Simulation summary

At the MACE-MPA-0 (machine-learned potential) level, tetragonal Zn2GeVAs4 (space group I-42m) (remark: not the ground state) shows an atomic volume of 23.3 Å^3/atom.
At the LDA level, orthorhombic Mg2La3YO8 (space group Amm2) shows a calculated minimum vertical band gap of 2.589 eV.
According to GLLB-SC, rhombohedral CB4Cl6O (space group R3m) (remark: doubtful) has a hole effective mass mh* harmonically averaged over directions of 5.310 m0.
At the AM05 level, FePtCu (space group Imm2) (spins parallel) shows a density of states N(E) averaged over approximately EF ± 0.4 eV of 0.639 states/eV per atom, a spin polarization around the Fermi energy of -45.62 % and a largest single-site spin moment (m_max) of 2.829 Bohr magnetons.
At the HSE06+BSE level, rock-salt magnesium telluride shows a reflectance (589 nm) of 29.92 % and a refractive index n (λ = 589 nm) of 3.415.
At the rVV10 level, Hf3Fe4Ga (space group R-3m) shows a density of states N(E) averaged over approximately EF ± 0.2 eV of 1.021 states/eV per atom.
At the PET-OMat-S (machine-learned potential) level, orthorhombic Fe14CoCd (space group Cmmm) ((001) in-plane biaxial strain of +2.4%) shows an atomic volume of 12.5 Å^3/atom.
According to LDA, tetragonal Li2TlAsS4 (space group I-42m) ((100) in-plane biaxial strain of +1.5%) (remark: doubtful) has a hole effective mass mh* harmonically averaged over directions of 0.632 m0.
At the PBEsol level, monoclinic Cd5SnS5Se (space group Pm) shows a formation energy of -0.53 eV/atom.
At the HSE06 level, Sr4Cr3O10 (space group I4/mmm) (+1.6% biaxial strain in the (001) plane) (remark: not the ground state) shows a calculated E_gap of 0.00 eV.
At the HISS level, orthorhombic LaIrGa2 (space group Cmcm) shows a calculated E_gap of 0.00 eV.
At the r2SCAN level, wolframite-type iron(III) niobate ((001) in-plane biaxial strain of +1%) shows a magnetization M of 0.83 μB/atom.
According to LDA, monoclinic Cu3AlGa2Te6 (space group Cm) (Cm site ordering, fraction of unlike pairs = 40%) has a density of states N(E) averaged over approximately EF ± 0.4 eV of 0.185 states/eV per atom.
At the LDA level, tetragonal CrPt2Cd (space group P4/mmm) (in the unit cell of CrPt2Ag) shows a magnetization M of 0.00 μB/atom.
At the SevenNet-0 (machine-learned potential) level, tetragonal Mg3PtAg2 (space group P4/mmm) shows an incompressibility of 74 GPa.
According to PBEsol, trigonal Ba2SrAl2SnS9 (space group P-3m1) has an atomic volume of 22.3 Å^3/atom.